Computed values

A surface Ru atom (bonded to 9 Ru, and to Cl of the adsorbate; level with the adsorbate-free surface's top heavy atom; one of 6 alike) beside reacted InCl3 (split into ClIn (on Ru) and 2 × Cl (on Ru)) on clean (0001) surface of ruthenium (coverage 0.99 per nm²) was studied in r2SCAN+rVV10 (remark: other products may be lower), where its minimum bond distance r$_{min}$(Ru–Ru) equals 2.58 Å, its longest Ru-Ru bond distance equals 2.73 Å and its Ru–Cl bond length to the adsorbate equals 2.46 Å.